First-principles data

Compound & Space group & Functional & Current spin polarisation (positive for majority spin) [%] & Minimum plasma frequency over all directions [eV] & Free-carrier plasma frequency along the direction where it is highest [eV] & ρ$_{0λ}$ [10⁻¹⁶ Ω m²] & ρλ figure of merit along the optimum axis [10⁻¹⁶ Ω m²] & Worst-axis ρλ product [10⁻¹⁶ Ω m²] \\
\hline
Sc3ZrN4 & Cmmm & r2SCAN meta-GGA & 0.00 & 4.91 & 5.14 & 16.7 & 16.2 & 17.7 \\
cubic GaTi$_3$N & Pm$\bar{3}$m & r2SCAN meta-GGA & 0.00 & 1.91 & 1.91 & 22.5 & 22.5 & 22.5 \\